Calculated properties

We ran r²SCAN+rVV10 on CaWO₄(001) with a NaF(100) overlayer and found that its work of separation (WoS) is 0.379 J m-2, its minimum interfacial distance is 2.29 Å and its interface dipole is -1.83 eV.
We ran PBEsol against the same structure relaxed again on PbMg₂O₄ (lead magnesium oxide) (space group P4₁22, no. 91) (compare: structure) and found that its PBEsol energy above the lower-energy polymorph reported for this attempt is 14 meV atom⁻¹.